Computed values

Within PBEsol, NiSi (space group Pnma) (MnP-type structure, axes b < a < c, in tension along [010], other stresses relaxed) (remark: not well converged with the k-mesh, so an early peak may not be real) is found to have a true tensile stress (at 15% tensile strain) of 12.3 GPa, a true tensile stress (at 16.4% tensile strain) of 12.5 GPa, a true tensile stress (at 17.5% tensile strain) of 12.3 GPa, a true tensile stress (at 18.8% tensile strain) of 12.0 GPa and a true tensile stress (at 20% tensile strain) of 11.4 GPa. Within r2SCAN, cubic titanium nitride (TiN) (space group Fm-3m) (relaxed [111] tensile loading at a fixed hydrostatic pressure of 4 GPa, with the pressurized crystal as the stress and strain reference) is found to have a true tensile stress (at 1% tensile strain) of 4.67 GPa, a true tensile stress (at 2.5% tensile strain) of 11.5 GPa, a true tensile stress (at 5% tensile strain) of 22.6 GPa, a true tensile stress (at 7.5% tensile strain) of 33.3 GPa, a true tensile stress (at 10% tensile strain) of 43.7 GPa and a true tensile stress (at 12.5% tensile strain) of 53.5 GPa. Within r2SCAN, hexagonal gallium nitride (GaN) (space group P63mc) (hexagonal wurtzite, one-dimensional strain perpendicular to (11-20), lateral cell dimensions kept constant) is found to have a true tensile stress (at 18% tensile strain) of 38.7 GPa, a true tensile stress (at 21% tensile strain) of 40.3 GPa, a true tensile stress (at 24% tensile strain) of 41.0 GPa, a true tensile stress (at 27% tensile strain) of 40.8 GPa and a true tensile stress (at 30% tensile strain) of 39.8 GPa. NiAl (space group Pm-3m) (in uniaxial strain normal to (100), lateral lattice held) was studied in RPBE, where its true tensile stress (at 1.2% tensile strain) equals 2.22 GPa, its true tensile stress (at 3% tensile strain) equals 5.15 GPa, its true tensile stress (at 6% tensile strain) equals 9.26 GPa, its true tensile stress (at 9% tensile strain) equals 12.6 GPa, its true tensile stress (at 12% tensile strain) equals 15.4 GPa and its true tensile stress (at 15% tensile strain) equals 17.7 GPa.